Simulation summary

When Bi2Pd3S2 [I2_13, no. 199] is calculated with r2SCAN, the lightness (L*) is 76, the CIE a* is 1, the CIE 1976 b* coordinate is 0.00 and the C* is 1.
When AlZn4La2Ge3 [P-4m2, no. 115] is calculated with r2SCAN, the Al quadrupolar coupling constant CQ (absolute value) is 11.0 MHz and the highest nuclear quadrupole resonance frequency of aluminum is 3.31 MHz.
When LaSrTe2 [P-3m1, no. 164] is calculated with r2SCAN+rVV10, the ħω_p is 2.60 eV, the r.m.s. Fermi speed is 4.69 ×10⁵ m/s, the product of resistivity and mean free path is 36.7 ×10⁻¹⁶ Ω m², the lowest free-carrier plasma energy is 0.45 eV, the maximum plasma energy ħω_p is 3.16 eV and the ρ0λ along the best axis is 24.8 ×10⁻¹⁶ Ω m².
When Al2Pt9Hf [P4/mmm, no. 123] is calculated with r2SCAN, the optical absorption per unit volume of a small spherical particle in water between 400 and 700 nm is 8.5 μm²/μm³ and the optical absorption per unit volume of a small spherical particle in water between 700 and 1350 nm is 3.5 μm²/μm³.